First-principles data

Cs2NpCl6 (cesium neptunium chloride) (Fm-3m) | PET-OMat-S+D3(BJ) (machine-learned potential) | atomic volume: 33.0 A^3/atom
C34H24Te2 (C2/c) | rVV10 | atomic volume: 10.2 A^3/atom
Ag2GeTe3 (Cmc2_1), biaxial ε∥ = -3%, (100) plane | DFT-PBEsol | atomic volume: 29.4 A^3/atom
TiSi3NbC5 (P3m1), -0.5% [0001] uniaxial strain | DFT-PBEsol | atomic volume: 11.6 A^3/atom
WZrS2Se2 (P3m1) | r2SCAN+rVV10 | atomic volume: 21.9 A^3/atom
Si2H8N2 (P2_1/c) | HSE06+D3 | atomic volume: 10.8 A^3/atom
Cu2STe (R3m), at 1.5 GPa | DFT-r2SCAN | atomic volume: 20.2 A^3/atom
In3Ga2AsSb4 (R3m) | WC | atomic volume: 31.4 A^3/atom
Kr (Fm-3m) | HSE06+D3 | atomic volume: 54.5 A^3/atom
YZrFe2CGe2 (Cm) | DFT-r2SCAN | atomic volume: 15.1 A^3/atom
intermetallic Mo8Ir (I4/mmm) | DFT-r2SCAN | atomic volume: 15.6 A^3/atom
HfSn4S4Se6 (P3m1), biaxial ε∥ = +1%, (0001) plane | SevenNet-0+D3(BJ) (machine-learned potential) | atomic volume: 24.0 A^3/atom
Si2CN4 (Aea2), biaxial ε∥ = -4.5%, (010) plane | DFT-HSE06 | atomic volume: 12.2 A^3/atom
SnSSe (P6_3mc) | r2SCAN+D3(BJ) | atomic volume: 24.7 A^3/atom
Ca2RuBiO6 (calcium ruthenium bismuth oxide) (Fm-3m) | DFT-HSE06 | atomic volume: 14.2 A^3/atom
Mn2Co4AlGe (manganese cobalt aluminum germanide) (P4/mmm) | DFT-PBEsol | atomic volume: 11.3 A^3/atom